Compound	Symmetry	Functional	Remark	Energy of mixing from InGa5Te3Se3 and InAl5Te3Se3 in the Cm structure [meV/atom]
Al3Ga2InSe3Te3	Cm	rev-vdW-DF2	-	-4.848
Al2Ga3InSe3Te3	Cm	HSE06+D3(BJ)	doubtful: it includes the strain energy of another functional's geometry	-17.50